| crystal | system | theory | remark | quadrupole coupling eQVzz/h of ⁹⁵Mo [MHz] |
|---|---|---|---|---|
| monoclinic hafnium(IV) oxide | Mo<sub>Hf</sub> center, charge -1, spin 3/2, about C1 symmetry, nucleus: Mo with 6 O at 2.02 to 2.24 Å, part of the defect and with the most spin | DD-PBE0 on HSE06 geometries | not checked against measurements | -0.85 |